Within HSE06, tetragonal GeSbV in I4mm, #107 is found to have a density of states N(E) averaged over approximately EF ± 0.2 eV of 0.181 states/eV per atom, an average electron speed at the Fermi level of 3.286 10⁵ m/s, a VRH shear modulus G of 103.4 GPa, a Young's modulus (Voigt–Reuss–Hill average) of 244.0 GPa, an elastic tensor component C11 of 260.6 GPa and an elastic tensor component C12 of 64.34 GPa.
trigonal CNNbTi in P-3m1, #164 was studied in r2SCAN-L, where its density of states N(E) averaged over approximately EF ± 0.2 eV equals 0.354 states/eV per atom.
Sr2AlGeP in P21/m (on the lattice of Ca2AlGeP) was studied in LDA, where its density of states N(E) averaged over approximately EF ± 0.2 eV equals 0.045 states/eV per atom.
Ti3Cu2Pd in P4/mmm (on the lattice of Ti3Ir2Pd) was studied in WC, where its density of states N(E) averaged over approximately EF ± 0.2 eV equals 1.489 states/eV per atom.
Within r2SCAN, hexagonal AgC2GaV4 in P-6m2, #187 is found to have a density of states N(E) averaged over approximately EF ± 0.2 eV of 0.527 states/eV per atom.
tetragonal Rh3Si in I4/mcm, #140 was studied in LDA, where its density of states N(E) averaged over approximately EF ± 0.2 eV equals 0.826 states/eV per atom.
Within OFR2, tetragonal C2NiSc in P4/nmm, #129 is found to have a density of states N(E) averaged over approximately EF ± 0.2 eV of 0.411 states/eV per atom.
Heusler ScPd2Sn in Fm-3m was studied in r2SCAN, where its density of states N(E) averaged over approximately EF ± 0.2 eV equals 0.448 states/eV per atom, its average electron speed at the Fermi level equals 5.339 10⁵ m/s, its Drude ħω_p (rms average over x, y and z) equals 4.534 eV and its orientationally averaged ρλ figure of merit equals 13.92 10⁻¹⁶ Ω m².
cubic Li3Tl in Fm-3m, #225 (+1% biaxial strain in (111), no Poisson relaxation) was studied in HSE06, where its density of states N(E) averaged over approximately EF ± 0.2 eV equals 0.344 states/eV per atom, its average electron speed at the Fermi level equals 9.712 10⁵ m/s, its strain energy equals 0.688 meV per atom and its mean in-plane stress σ∥ (positive = tensile) equals 0.629 GPa.
trigonal Se6SnTaZr in P3m1, #156 was studied in rVV10, where its density of states N(E) averaged over approximately EF ± 0.2 eV equals 0.323 states/eV per atom, its VRH shear modulus G equals 21.43 GPa, its Young's modulus (Voigt–Reuss–Hill average) equals 53.92 GPa, its elastic tensor component C11 equals 106.9 GPa, its elastic tensor component C12 equals 27.61 GPa and its elastic tensor component C13 equals 13.87 GPa.
MgCuZn in Pm was studied in HSE06, where its density of states N(E) averaged over approximately EF ± 0.2 eV equals 0.194 states/eV per atom.
tetragonal Hf4InRh in P4/mmm, #123 was studied in rev-vdW-DF2, where its density of states N(E) averaged over approximately EF ± 0.2 eV equals 0.642 states/eV per atom.
Within r2SCAN, Os2S5 in C2/m (remark: doubtful) is found to have a density of states N(E) averaged over approximately EF ± 0.2 eV of 0.339 states/eV per atom.
orthorhombic As3Sn in Pmm2, #25 was studied in PBEsol+D3(BJ), where its density of states N(E) averaged over approximately EF ± 0.2 eV equals 0.453 states/eV per atom.
Within revTPSS, Ti3Ge in Pm-3n (on the lattice of Ti3Sn) is found to have a density of states N(E) averaged over approximately EF ± 0.2 eV of 1.605 states/eV per atom, a spin polarisation in the vicinity of the Fermi level of 10.22 % and a maximum site-projected spin moment of 0.206 Bohr magnetons.
Within rev-vdW-DF2, monoclinic MoNb3W4 in Cm, #8 (-0.75% equibiaxial strain in (001)) is found to have a density of states N(E) averaged over approximately EF ± 0.2 eV of 0.478 states/eV per atom.
Within mBEEF, TaNb4 in I4/mmm is found to have a density of states N(E) averaged over approximately EF ± 0.2 eV of 1.440 states/eV per atom.
Within r2SCAN, orthorhombic PbSc in Cmcm, #63 is found to have a density of states N(E) averaged over approximately EF ± 0.2 eV of 0.584 states/eV per atom and an average electron speed at the Fermi level of 4.453 10⁵ m/s.
Within PBEsol, rhombohedral ordered CGe0.5Si3.5 in R3m, #160 is found to have a density of states N(E) averaged over approximately EF ± 0.2 eV of 0.165 states/eV per atom.
trigonal Bi2MgNi2Y in P-3m1, #164 was studied in WC, where its density of states N(E) averaged over approximately EF ± 0.2 eV equals 0.467 states/eV per atom.
Within HSE06, hexagonal Al3Ni2Sr in P6/mmm, #191 is found to have a density of states N(E) averaged over approximately EF ± 0.2 eV of 0.623 states/eV per atom.
Within r2SCAN, tetragonal AlScSi in I4/mmm, #139 (cell parameters taken from ScAlGe) is found to have a density of states N(E) averaged over approximately EF ± 0.2 eV of 0.407 states/eV per atom, a Drude ħω_p (rms average over x, y and z) of 4.255 eV, a free-carrier plasma energy in the ab plane of 4.286 eV, an intraband plasma energy for polarisation parallel to the c axis of 4.193 eV, an orientationally averaged ρλ figure of merit of 15.30 10⁻¹⁶ Ω m² and a bulk resistivity × MFP, basal plane of 15.60 10⁻¹⁶ Ω m².
Within PBEsol, Sc2GeTe in R-3m is found to have a density of states N(E) averaged over approximately EF ± 0.2 eV of 0.195 states/eV per atom, an average electron speed at the Fermi level of 5.870 10⁵ m/s, a VRH shear modulus G of 41.82 GPa, a Young's modulus (Voigt–Reuss–Hill average) of 105.5 GPa, an elastic tensor component C11 of 125.3 GPa and an elastic tensor component C12 of 42.43 GPa.
Within r2SCAN+SOC, tetragonal Mo3Nb4Ru in P4/mmm, #123 is found to have a density of states N(E) averaged over approximately EF ± 0.2 eV of 0.585 states/eV per atom.